{"compound": "Y2AuAg3", "space_group": "P4mm", "method": "SOGGA", "DOS near EF (about ±0.2 eV) [states/eV per atom]": 0.401}